Calculated properties

titanium diboride (P6/mmm), Cl$_\text{i}$, energetically preferred site, Cl with 1 B and 3 Ti neighbors, referenced to Cl$_{2}$ gas | RPBE on rescaled r2SCAN geometries (remark: not checked against measurements) | solution energy (without zero-point energy): 11.83 eV | solution energy (with zero-point energy from r2SCAN): 11.91 eV
titanium (P6$_{3}$/mmc), S–vacancy complex, relative to the vacancy-free host, S adjacent to 10 Ti, H$_{2}$S as S source and H$_{2}$ as by-product | PBEsol on rescaled r2SCAN geometries (remark: not checked against measurements) | solution energy (without zero-point energy): -1.26 eV | solution energy (with zero-point energy from r2SCAN): -1.36 eV
titanium disilicide (Cmcm), Cr$_\text{Ti}$, chemical potentials bounded by the elemental phases or spontaneous vacancy formation, competing compounds not considered | PBEsol on r2SCAN geometries (remark: not checked against measurements) | solution energy (Ti-rich, Cr from bulk Cr): 2.03 eV | solution energy (Si-rich, Cr from bulk Cr): 0.01 eV
amorphous phase of HfAl$_{2}$O$_{5}$, one Ar atom, most stable location in one simulation box, center-to-nearest-atom distance in undisturbed glass: 0.74 Å, shortest contact: Ar···O 2.59 Å | PBE0-D3(BJ) on r2SCAN+rVV10 geometries (remark: not checked against measurements; a learned potential made the glass; bonds of the glass change; counted from a lower form of the glass) | solution energy (from the free gas, negative if bound): 2.02 eV
vanadium aluminum carbide (P6$_{3}$/mmc), La$_\text{V}$ | optB86b-vdW on r2SCAN geometries (remark: not checked against measurements) | solution energy (against bulk La and bulk V): 4.79 eV
ditantalum nitride (P$\bar{3}$1m), V_Ta–S complex, V_Ta-trapped S, 5 Ta/1 N coordination, host N relaxed away from lattice sites, V_Ta formation counted, S delivered by H$_{2}$S with H$_{2}$ evolved, pure Ta reference | PBEsol on rescaled r2SCAN geometries (remark: not checked against measurements) | solution energy (without zero-point energy): 2.54 eV | solution energy (with zero-point energy from r2SCAN): 2.47 eV
ZrSi2 (Cmcm), Ni on Zr's site, rich limits set by the pure elements or spontaneous vacancies, ignoring other compounds | RPBE on r2SCAN geometries (remark: not checked against measurements) | solution energy (Zr-rich, Ni from bulk Ni): 2.39 eV | solution energy (Si-rich, Ni from bulk Ni): 0.73 eV
pentatitanium trisilicide (P6$_{3}$/mcm), Ga$_\text{i}$ | r²SCAN (remark: not checked against measurements; it pushes an atom of Si off its site) | solution energy (against bulk Ga): 0.52 eV
an extra B atom in amorphous Ta50C25N25, relaxed from the largest voids, mean over sites | RPBE on r2SCAN geometries (remark: not checked against measurements; a learned potential made the glass) | solution energy (against bulk B): 0.07 eV
excess Ir atom in non-crystalline Na$_{2}$Si$_{2}$O$_{5}$, net charge 0, mean of per-cell minimum-energy sites | HSE06 on r2SCAN geometries (remark: not checked against measurements; a learned potential made the glass) | solution energy (against a free Ir atom): -2.63 eV
OsAl (Pm-3m), Sb on Os's site, rich limits set by the pure elements or spontaneous vacancies, ignoring other compounds | optB86b-vdW on r2SCAN geometries (remark: not checked against measurements) | solution energy (Os-rich, Sb from bulk Sb): 1.76 eV | solution energy (Al-rich, Sb from bulk Sb): 1.02 eV
excess Ir atom in non-crystalline La$_{2}$O$_{3}$, charge state q = +3, electron chemical potential at midgap, average over the cells' most stable sites | HSE06 on r2SCAN geometries (remark: not checked against measurements; a learned potential made the glass; the glass settled further in some cells) | solution energy (against a free Ir atom): -4.89 eV
Ta$_{4}$N$_{3}$ (I4/mmm), Ru$_\text{i}$, vacancy-ordered B1 superstructure | PBEsol on r2SCAN geometries (remark: not checked against measurements) | solution energy (against bulk Ru): 5.93 eV
excess Rh atom in non-crystalline Si$_{4}$O$_{5}$N$_{2}$, charge state q = +2, electron chemical potential at midgap, average over the cells' most stable sites | PBEsol on r2SCAN geometries (remark: not checked against measurements; a learned potential made the glass) | solution energy (against bulk Rh): 5.33 eV | solution energy (against a free Rh atom): -1.35 eV
titanium mononitride (Fm$\bar{3}$m), Ir$_\text{i}$ | PBEsol on r2SCAN geometries (remark: not checked against measurements) | solution energy (against bulk Ir): 10.92 eV
Ni$_{2}$Al$_{3}$ (P$\bar{3}$m1), Zn$_\text{Ni}$, chemical potentials bounded by the elemental phases or spontaneous vacancy formation, competing compounds not considered | optB86b-vdW on r2SCAN geometries (remark: not checked against measurements) | solution energy (Ni-rich, Zn from bulk Zn): 1.42 eV | solution energy (Al-rich, Zn from bulk Zn): -0.12 eV
amorphous Na2Si2O5, one N2 molecule, at one cell's lowest site, centred 1.07 Å from the nearest atom of the undisturbed glass, closest contact N to Na 2.51 Å | r2SCAN on r2SCAN+rVV10 geometries (remark: not checked against measurements; a learned potential made the glass; bonds of the glass change) | solution energy (from the free gas, negative if bound): 0.44 eV
excess Ge atom in non-crystalline Ta$_{39}$Al$_{14}$N$_{47}$, relaxed from the largest voids, site-averaged | PBEsol on r2SCAN geometries (remark: not checked against measurements; a learned potential made the glass) | solution energy (against bulk Ge): 1.88 eV
Nb$_{4}$N$_{3}$ (I4/mmm), Ir$_\text{Nb}$, lowest-energy inequivalent site, rich limits bounded by the elemental phases or spontaneous vacancy formation, competing compounds not considered | r²SCAN (remark: not checked against measurements) | solution energy (Nb-rich, Ir from bulk Ir): 3.09 eV | solution energy (N-rich, Ir from bulk Ir): 1.46 eV
vanadium disilicide (P6$_{2}$22), F$_\text{i}$, energetically preferred site, F with 1 Si and 2 V neighbors, referenced to F$_{2}$ gas | PBEsol on rescaled r2SCAN geometries (remark: not checked against measurements) | solution energy (without zero-point energy): 1.48 eV | solution energy (with zero-point energy from r2SCAN): 1.53 eV
tantalum mononitride (P$\bar{6}$m2), vanadium interstitial | RPBE on r2SCAN geometries (remark: not checked against measurements) | solution energy (against bulk V): 9.15 eV
vanadium mononitride (P$\bar{6}$m2), Cr$_\text{i}$ | r²SCAN (remark: not checked against measurements) | solution energy (against bulk Cr): 9.01 eV
RhAl (Pm-3m), Ru on Al's site | r²SCAN (remark: not checked against measurements) | solution energy (against bulk Ru and bulk Al): 3.68 eV
divanadium nitride (P$\bar{3}$1m), In$_\text{V}$, chemical potentials bounded by the elemental phases or spontaneous vacancy formation, competing compounds not considered | RPBE on r2SCAN geometries (remark: not checked against measurements) | solution energy (V-rich, In from bulk In): 4.16 eV | solution energy (N-rich, In from bulk In): 2.89 eV
excess V atom in non-crystalline Ni$_{50}$Ta$_{50}$, relaxed from the largest voids, site-averaged | r²SCAN (remark: not checked against measurements; a learned potential made the glass) | solution energy (against bulk V): 0.65 eV | solution energy at the easiest hop's saddle (against bulk V): 1.90 eV
Ta2AlC (P63/mmc), Be on Ta's site | PBEsol on r2SCAN geometries (remark: not checked against measurements) | solution energy (against bulk Be and bulk Ta): 2.38 eV
Ti$_{2}$CN (I4$_{1}$/amd), V_N–F complex, F neighboring 6 Ti, incl. N vacancy formation, μ_F from HF with H$_{2}$ as product, μ_N from pure N | r²SCAN (remark: not checked against measurements) | solution energy (without zero-point energy): 1.75 eV | solution energy (with zero-point energy): 1.68 eV
iridium monosilicide (Pnma), V_Si–I complex, 6 Ir and 4 Si around I, counting Si vacancy formation relative to pure Si, I supplied by HI with loss of H$_{2}$ | RPBE on rescaled r2SCAN geometries (remark: not checked against measurements) | solution energy (without zero-point energy): 4.28 eV | solution energy (with zero-point energy from r2SCAN): 4.31 eV
W (Pm-3n), interstitial I, most stable site, I next to 9 W, host W displaced off the lattice sites, I taken from I2 gas | RPBE on rescaled r2SCAN geometries (remark: not checked against measurements; the small cell strains the interstitial, raising its energy) | solution energy (without zero-point energy): 11.70 eV | solution energy (with zero-point energy from r2SCAN): 11.73 eV
an extra Zn atom in amorphous Nb2O5, charge +2, Fermi level at mid-gap, mean over cells' lowest sites | PBEsol on r2SCAN geometries (remark: not checked against measurements; a learned potential made the glass) | solution energy (against bulk Zn): -2.15 eV | solution energy (against a free Zn atom): -3.73 eV
IrAl (Pm-3m), Ag on Al's site | optB86b-vdW on r2SCAN geometries (remark: not checked against measurements; may not be converged with the cell's size) | solution energy (against bulk Ag and bulk Al): 2.34 eV
tungsten disilicide (I4/mmm), Ir$_\text{W}$, chemical potentials bounded by the elemental phases or spontaneous vacancy formation, competing compounds not considered | RPBE on r2SCAN geometries (remark: not checked against measurements; may not be converged with the cell's size) | solution energy (W-rich, Ir from bulk Ir): 1.12 eV | solution energy (Si-rich, Ir from bulk Ir): 0.21 eV